With PBEsol at r²SCAN's lattice, we obtain for a substitutional carbon impurity at the oxygen site in MgO (charge -2, Oh symmetry, local vibrational mode: the only one, 3-fold degenerate) (remark: its lab check passed, but had no case like this) a harmonic wavenumber of 768 cm-1.

Calculations on the band of the antisymmetric deformation of CH3 bonded to Si (2 modes per cell) at the reacting site after the step SiH3CH3(g) → SiH2CH3* + H* (at neighbouring atoms of two dimers in one row (bare Ge and bare Ge)) on (2×1) reconstruction of clean Si(001) (A_cell = 2.4 nm²) with r²SCAN+rVV10 (remark: the product may have lower forms) yield a harmonic wavenumber (intensity-weighted mean) of 1434 cm-1 and a harmonic wavenumber with D in place of H of 1035 cm-1.

Calculations on a gain peak (mostly the antisymmetric C-H stretch of CH3 bonded to C) in the infrared difference spectrum (after less before, reacting groups only, field normal to the surface, 20 cm-1 line width) of the step O-H* + ZnEt2 → O-ZnEt* + C2H6 on hydroxylated monoclinic HfO2(-111), with 2.3 terminal OH and 2.3 bridging OH per nm² (1.3 nm² cell) with r²SCAN+rVV10 (remark: such values missed their lab check in r2SCAN+rVV10; the product may have lower forms) yield a harmonic wavenumber of 3037 cm-1.

With DFT-r2SCAN, we obtain for a defect pair of the hydrogen interstitial and a carbon self-interstitial in C in Fd-3m, No. 227 (charge +1, Cs symmetry, local vibrational mode: the 6th highest of 6 found about its light atoms, an asymmetric C-C-C stretch) a harmonic wavenumber of 1426 cm-1, a harmonic wavenumber (¹³C in place of ¹²C at the defect's C) of 1410 cm-1 and a harmonic wavenumber (¹³C in place of ¹²C at a C 1.44 Å from the defect's C) of 1406 cm-1.